Calculated properties

We ran PBEsol+SOC + Landauer transport on Ru at the Σ3 (112)[1-10] symmetric tilt grain boundary in fcc Ir (substituting for Ir, 2.76 solute atoms per nm²) (remark: the same calculation in r2SCAN missed its lab check on pure metals' clean boundaries; the solute hardly binds there; the solute's site lies off the boundary plane; may not be converged) and found that its change in specific resistance relative to the clean grain boundary is 0.026 fΩ m², its area-normalized resistance is 0.628 fΩ m², its average electron reflection coefficient is 54.4 % and its areal Landauer conductance is 0.8661 ×10¹⁵ S/m². We ran r2SCAN + Landauer transport on the Mn impurity in a Σ5(001) twist boundary of FCC Cu (Cu-site substitution, solute areal density 3.13 nm⁻²) (remark: this method missed its lab check on pure metals' clean boundaries; what a magnetic solute adds depends strongly on the functional; may not be converged) and found that its change in specific resistance relative to the clean grain boundary is 0.072 fΩ m², its area-normalized resistance is 0.230 fΩ m², its average electron reflection coefficient is 20.3 % and its areal Landauer conductance is 0.8823 ×10¹⁵ S/m². We ran r2SCAN + Landauer transport on N at the Σ3 [11̄0] symmetric tilt grain boundary with (111) boundary plane in bcc W (interstitial solute, N/A = 2.87 nm⁻²) (remark: this method missed its lab check on pure metals' clean boundaries; the functionals differ widely on the added resistance; may not be converged) and found that its change in specific resistance relative to the clean grain boundary is -0.19 fΩ m², its area-normalized resistance is 1.28 fΩ m², its average electron reflection coefficient is 51.9 % and its areal Landauer conductance is 0.4067 ×10¹⁵ S/m². When Ru solute at a symmetric Σ11 (332)/[11̄0] tilt boundary in BCC Mo (Mo-site substitution, solute areal density 4.3 nm⁻²) is calculated with PBEsol + Landauer transport (remark: the same calculation in r2SCAN missed its lab check on pure metals' clean boundaries; the functionals differ widely on the added resistance; may not be converged), the change in specific resistance relative to the clean grain boundary is -0.089 fΩ m², the area-normalized resistance is 0.797 fΩ m², the average electron reflection coefficient is 49.8 % and the areal Landauer conductance is 0.6249 ×10¹⁵ S/m².